Simulation summary

Within PBEsol+DMFT, Co3VS4 (space group P-43m, cubic) is found to have a largest paramagnetic-state d-shell local moment at long times of 0.474 μB, a max. d-shell μ_inst of 1.782 μB and a mass enhancement m*/m of 1.725.
MgScTiCSn (space group Pmmm) (+0.75% uniaxial strain along [010]) was studied in PBEsol+DMFT, where its largest paramagnetic-state d-shell local moment at long times equals 0.343 μB, its max. d-shell μ_inst equals 1.628 μB and its mass enhancement m*/m equals 1.302.
Within PBEsol+DMFT, AlCuCoHf (space group Pmm2, orthorhombic) is found to have a largest paramagnetic-state d-shell local moment at long times of 0.254 μB and a max. d-shell μ_inst of 1.436 μB.
Co2CsP2 (space group I4/mmm, tetragonal) (uniaxial strain ∥ [001]: -1.6%) was studied in PBEsol+DMFT, where its largest paramagnetic-state d-shell local moment at long times equals 0.133 μB, its max. d-shell μ_inst equals 1.397 μB and its mass enhancement m*/m equals 1.248.
Within PBEsol+DMFT, AuNbB (space group P-62m, hexagonal) is found to have a largest paramagnetic-state d-shell local moment at long times of 0.196 μB, a max. d-shell μ_inst of 1.736 μB and a mass enhancement m*/m of 1.137.
Within PBEsol+DMFT, AlPt2TiCa (space group I-4m2, tetragonal) is found to have a largest paramagnetic-state d-shell local moment at long times of 0.250 μB, a max. d-shell μ_inst of 1.616 μB and a mass enhancement m*/m of 1.116.
Within PBEsol+DMFT, CoC2N2S2 (space group C2/m) (at 2 GPa) is found to have a largest paramagnetic-state d-shell local moment at long times of 2.754 μB and a max. d-shell μ_inst of 2.816 μB.
Within PBEsol+DMFT, Rh3IrFe (space group Cm, monoclinic) (remark: not the ground state) is found to have a largest paramagnetic-state d-shell local moment at long times of 2.351 μB and a max. d-shell μ_inst of 2.701 μB.
Within PBEsol+DMFT, GaMoB4 (space group Immm, orthorhombic) is found to have a largest paramagnetic-state d-shell local moment at long times of 0.154 μB, a max. d-shell μ_inst of 1.714 μB and a mass enhancement m*/m of 1.101.
Within PBEsol+DMFT, Ta2AlTiC4 (space group P2/m, monoclinic) is found to have a largest paramagnetic-state d-shell local moment at long times of 0.000 μB, a max. d-shell μ_inst of 1.488 μB and a mass enhancement m*/m of 1.022.
Within PBEsol+DMFT, Ru5Ge (space group P2/m, monoclinic) (uniaxial strain ∥ [010]: +1%) is found to have a largest paramagnetic-state d-shell local moment at long times of 0.231 μB, a max. d-shell μ_inst of 1.585 μB and a mass enhancement m*/m of 1.235.
Within PBEsol+DMFT, Al3Ru (space group P4/nmm, tetragonal) is found to have a largest paramagnetic-state d-shell local moment at long times of 0.204 μB, a max. d-shell μ_inst of 1.399 μB and a mass enhancement m*/m of 1.248.